DFT-PBE run on rhombohedral InGaAl2O6 (#146) finished: me* = 0.28 m_0
DFT (LDA) run on orthorhombic Sn2NTe (#25) (remark: doubtful) finished: mean Fermi velocity ⟨vF⟩ = 6.916 10⁵ m/s
DFT-PBEsol run on YLuF6 (P2/m) (remark: doubtful) finished: hole effective mass (harmonic mean over directions) = 2.366 m_0
DFT (r2SCAN) run on rhombohedral Ti2Ni2InP (#160), cell parameters taken from Ti2Ni2AlP finished: calculated minimum direct energy gap = 0.321 eV
PBE+D3(BJ) run on TaWS2Se2 (P3m1) finished: unit-cell parameter a = 3.290 angstrom, c = 12.36 angstrom, density ρ = 8.416 g/cm^3, average nearest-neighbor distance = 2.480 angstrom
DFT-PBE run on NaCl-type vanadium monohydride finished: volume = 7.7 Å³ per atom
PET-OMat-S (machine-learned potential) run on orthorhombic SnWO5 (#31), biaxial ε∥ = -1.5%, (010) plane (remark: doubtful) finished: E(ε) − E(0) = 8.054 meV/atom, mean biaxial stress (tension positive) = -5.963 GPa
hybrid DFT (HSE06) run on hexagonal AlBP2 (#187) finished: calculated bandgap = 1.47 eV